Simulation summary

At the SevenNet-l3i5 (machine-learned potential) level, rhodium replacing copper (RhCu) in BaCu2O2 (No. 141) (1 in 12) shows a substitution energy of 1.16 eV. At the DFT-PBEsol level, antimony replacing chromium (SbCr) in CrAl3 (No. 139) (1 in 8) shows a substitution energy of 2.79 eV. According to SCAN+rVV10, cadmium replacing aluminum (CdAl) (site 4 of 4) in Pt2AgCuAl4 (No. 25) (1 in 16) (remark: doubtful: it includes the strain energy of another functional's geometry) has a substitution energy of 0.87 eV. According to r²SCAN+D3(BJ), phosphorus replacing selenium (PSe) in TiPt2S5Se (No. 156) (1 in 4) has a substitution energy of 1.77 eV. According to MACE-MPA-0 (machine-learned potential), As substituting for P in CaAuP (P63/mmc) (1 in 8) has a substitution energy of 0.09 eV. According to AM05, lead replacing sodium (PbNa) in Na2Ti6O13 (No. 12) (1 in 4) (remark: doubtful: it includes the strain energy of another functional's geometry) has a substitution energy of 2.21 eV. According to DFT (LDA), Sr substituting for Bi (site 3 of 3) in BiTe (P-3m1) (1 in 18) (remark: doubtful: it includes the strain energy of another functional's geometry) has a substitution energy of -0.79 eV. According to DFT-HSE06, phosphorus replacing oxygen (PO) in Cu6InO8 (No. 139) (1 in 16) has a substitution energy of 2.61 eV. At the DFT-r2SCAN level, zirconium replacing titanium (ZrTi) (site 2 of 2) in Ti3C2N (No. 12) (1 in 15) shows a substitution energy of 0.56 eV. At the DFT-HSE06 level, antimony replacing tellurium (SbTe) (next to 3 Ga) in a sheet of In2Ga4Te3S3 (1 in 9) (remark: doubtful: it includes the strain energy of another functional's geometry) shows a substitution energy of 1.68 eV. At the vdW-DF3-opt2 level, beryllium replacing gallium (BeGa) (site 7 of 7) in Ga7P2As3Sb2 (No. 1) (1 in 14) (remark: doubtful: it includes the strain energy of another functional's geometry) shows a substitution energy of 0.32 eV. At the DFT-PBEsol level, nickel replacing gold (Ni(Au)) in Ti2VAu (No. 123) (1 in 8) shows a substitution energy of 0.47 eV. At the vdW-DF3-opt1 level, As substituting for N in delta′-NbN (P63/mmc) (1 in 18) shows a substitution energy of 5.90 eV. According to DFT-r2SCAN, Y substituting for In in Ni3In (P63/mmc) (1 in 6) (remark: doubtful: it includes the strain energy of another functional's geometry) has a substitution energy of -0.42 eV. At the PET-OMAD-S (machine-learned potential) level, Pb substituting for Al in TiAuAl (I4mm) (1 in 9) shows a substitution energy of 1.79 eV. According to DFT-r2SCAN, lead replacing gallium (PbGa) in LaGa3 (No. 194) (1 in 18) has a substitution energy of 0.68 eV. At the N12 level, germanium replacing indium (GeIn) in Mg2HfIn (No. 123) (1 in 8) shows a substitution energy of -0.49 eV. According to DFT-HSE06, chlorine replacing oxygen (ClO) (site 2 of 3) in BaSrPtO3 (No. 12) (1 in 18) has a substitution energy of 2.14 eV. At the PET-OMat-S (machine-learned potential) level, aluminum replacing cobalt (Al(Co)) in L12 VCo3 (1 in 24) shows a substitution energy of -0.44 eV. At the DFT-PBEsol level, strontium replacing lanthanum (SrLa) (7-fold site) in La4Ni3Pb4 (No. 146) (1 in 12) shows a substitution energy of 0.28 eV. At the OFR2 level, lithium replacing palladium (LiPd) (next to 4 Ag and 8 Pd) in HfPd6Ag (No. 123) (1 in 24) shows a substitution energy of -0.54 eV. According to MACE-MPA-0 (machine-learned potential), silicon replacing indium (SiIn) (site 8 of 8) in In8PAs3Sb4 (No. 25) (1 in 16) has a substitution energy of 0.85 eV. According to DFT-PBEsol, As substituting for Ge in cubic antiperovskite Ca3GeO (Pm-3m) (1 in 8) (remark: doubtful) has a substitution energy of -0.66 eV. According to PET-OMat-S (machine-learned potential), silicon replacing phosphorus (SiP) in In2GaPAs2 (No. 1) (1 in 6) has a substitution energy of 1.28 eV. According to r²SCAN+SOC, lead replacing antimony (PbSb) in La2Ni4SbAs3 (No. 115) (1 in 4) (remark: doubtful: it includes the strain energy of another functional's geometry) has a substitution energy of 1.00 eV. According to SevenNet-0 (machine-learned potential), Y substituting for Sc in ScInGaN3 (Cc) (1 in 6) has a substitution energy of 0.57 eV. At the DFT-HSE06 level, titanium replacing germanium (TiGe) (site 1 of 2) in GeS2 (No. 43) (1 in 12) (remark: doubtful: it includes the strain energy of another functional's geometry) shows a substitution energy of -2.00 eV. According to DFT-PBEsol, Ta substituting for Yb in YbOs2 (P63/mmc) (1 in 12) has a substitution energy of 0.57 eV. According to rev-vdW-DF2, hafnium replacing tantalum (HfTa) (site 2 of 2) in Ta3Mo8 (No. 12) (1 in 9) (remark: doubtful: it includes the strain energy of another functional's geometry) has a substitution energy of 0.13 eV. At the DFT (LDA) level, tin replacing antimony (SnSb) (site 1 of 2) in Ca8Sb5Te (No. 82) (1 in 10) (remark: doubtful: it includes the strain energy of another functional's geometry) shows a substitution energy of 1.33 eV. At the r²SCAN-L level, magnesium replacing scandium (MgSc) in Sc4Rh7Ge6 (No. 229) (1 in 8) (remark: doubtful: it includes the strain energy of another functional's geometry) shows a substitution energy of 1.40 eV. At the DFT-PBEsol level, vanadium replacing zirconium in ZrRuNiIn (No. 216) (1 in 8) shows a substitution energy of 1.41 eV.